DFT results

PuNiC<sub>2</sub> (010) surface (Amm2, #38), 4.5 Å thin film | rVV10 | electron work function: 3.7 eV
Ti4PbSn (Amm2) | r2SCAN-L | near-Fermi-level density of states (DOS, window half-width ≈ 0.4 eV): 0.953 states/eV per atom
CsK<sub>2</sub>YbP<sub>2</sub>O<sub>8</sub> (P-3m1, #164), N substitutional on O (site 1 of 2), 1 out of 16 | HSE06 hybrid DFT (remark: doubtful: it includes the strain energy of another functional's geometry) | substitutional energy: 5.5 eV
Hf<sub>2</sub>ZrC<sub>2</sub>N (11-20) surface (P3m1, #156), 4.9 Å thin film | DFT (PBEsol) | surface formation energy: 3.7 J m-2